Simulation summary

Q: What does r2SCAN+rVV10 give for Sb$_2$Ti(010) (Pnnm, orthorhombic)?
A: The specific surface energy is 0.95 J m⁻².

Task: estimate the r²SCAN result for the (10-17) surface of BaSn(BO3)2 (R-3).
Answer: specific surface energy 0.85 J m⁻²

Task: estimate the r²SCAN result for Ga$_2$Ir$_2$La(100) (P4/nmm, tetragonal).
Answer: specific surface energy 1.47 J m⁻²

Task: estimate the r²SCAN result for Ca$_4$N$_4$Ti(011) (P-1, triclinic).
Answer: specific surface energy 1.17 J m⁻²

Task: estimate the r²SCAN result for Ge$_3$Ir$_2$PtRb$_2$(001) (Pmmn, orthorhombic).
Answer: specific surface energy 0.14 J m⁻²

Task: estimate the r2SCAN+rVV10 result for Ag$_3$LuS$_6$Sb$_2$(0001) (R3, rhombohedral).
Answer: specific surface energy 0.44 J m⁻²

Task: estimate the r²SCAN result for As$_7$Ca$_2$I(110) (P2$_1$3, cubic).
Answer: specific surface energy 0.23 J m⁻²

Q: What does GGA-PBEsol give for N$_4$NbTi$_2$(201) (Cmmm, orthorhombic)?
A: The specific surface energy is 1.07 J m⁻².

Q: What does r²SCAN give for NiPtW(010) (Ama2, orthorhombic) (spin-unpolarized)?
A: The specific surface energy is 2.39 J m⁻².

Task: estimate the r2SCAN+rVV10 result for ordered In$_{0.5}$Al$_{0.5}$Sb(210) (Pna2$_1$, orthorhombic).
Answer: specific surface energy 0.58 J m⁻²

Task: estimate the r²SCAN result for AlBiO$_6$Te(10-10) (P312, trigonal).
Answer: specific surface energy 1.06 J m⁻²

Q: What does r2SCAN+rVV10 give for B$_2$Ba$_2$CaN$_4$(112) (Cmmm, orthorhombic) (remark: may be polar)?
A: The specific surface energy is 1.10 J m⁻².

Q: What does r²SCAN give for the (001) surface of TlLa3Hf5Se3S10 (C2/m)?
A: The specific surface energy is 0.11 J m⁻².

Q: What does r²SCAN give for the (010) surface of Cs4Cu2Mg2Ga2Se5S3 (C2)?
A: The specific surface energy is 0.25 J m⁻².

Q: What does r2SCAN+rVV10 give for the (001) surface of LiLaYTiO5Cl (P4/nmm)?
A: The specific surface energy is 0.25 J m⁻².

Task: estimate the r²SCAN result for the (601) surface of Na2Tl5Ag3Mg2Hg2S14 (C222).
Answer: specific surface energy 0.39 J m⁻²